Simulation summary

r²SCAN+D3(BJ)-ATM run on NaBiTi2O6 (P4mm), neutral Na vacancy, 40-atom cell, from the pure elements (remark: doubtful) finished: defect formation energy = 5.00 eV